Computed values

| Formula | Space group | Method | Remark | Bulk modulus B [GPa] | measured |
|---|---|---|---|---|---|
| Mn3Zn2Al | P4/mmm | MACE-MPA-0 (machine-learned potential) | - | 120 | - |
| monoclinic TiVSiGe | Cm | PET-OMat-S (machine-learned potential) | - | 137 | - |
| CuInAl | Amm2 | PET-OMAD-S (machine-learned potential) | - | 85 | - |
| monoclinic WMo6 | C2/m | PET-OMat-S (machine-learned potential) | - | 254 | - |
| monoclinic Ga2Al2GeO8 | C2/m | DFT-PBEsol | - | 169 | - |
| tetragonal MnFeCo2 | P4mm | DFT-PBEsol | doubtful | 171 | - |
| monoclinic Cs5AgSeS2 | Cm | PET-OMAD-S+D3(BJ) (machine-learned potential) | - | 15 | - |
| cubic Sc2CuAg | Fm-3m | PET-OMat-S (machine-learned potential) | - | 81 | - |
| tetragonal LaSH | P4/nmm | PET-OMat-S (machine-learned potential) | - | 75 | - |
| orthorhombic ordered Cd0.5Zn0.5Se0.75S0.25 | Fmm2 | PET-OMat-S+D3(BJ) (machine-learned potential) | - | 58 | - |
| trigonal SnSi2Ge3 | P3m1 | DFT-PBE | - | 62 | - |
| tetragonal ordered Al0.5Ga0.5As | P4/mmm | DFT-PBE | - | 79 | - |
| monoclinic ordered Ta1.5Nb1.5CN2 | Cm | MACE-MPA-0 (machine-learned potential) | - | 322 | - |
| HfTiVN3 | P3m1 | DFT-PBE | doubtful | 267 | - |
| rhombohedral ordered Cd0.75Hg0.25S0.25Se0.75 | R3m | PET-OMat-S+D3(BJ) (machine-learned potential) | - | 51 | - |
| orthorhombic ordered InP0.5As0.25Sb0.25 | Pmm2 | DFT (LDA) | - | 60 | - |
| TaMoN2 | P3m1 | DFT-PBEsol | - | 261 | - |
| AgCuAl | P3m1 | DFT-PBEsol | - | 121 | - |
| trigonal Mg2CdZn3O6 | P31m | MACE-MPA-0 (machine-learned potential) | - | 112 | - |
| Li9Bi2Sb | Immm | BLYP | - | 28 | - |
| monoclinic ordered Nb0.5Ta0.5VO4 | Pm | SevenNet-0 (machine-learned potential) | - | 127 | - |
| tetragonal SnPbGe2Se4 | P4/mmm | DFT (LDA) | - | 63 | - |
| cubic Mg2PbO4 | Fd-3m | SevenNet-l3i5 (machine-learned potential) | - | 108 | - |
| cubic tantalum carbide | - | MACE-MPA-0 (machine-learned potential) | - | 385 | bulk modulus 330 GPa (298 K, isothermal) |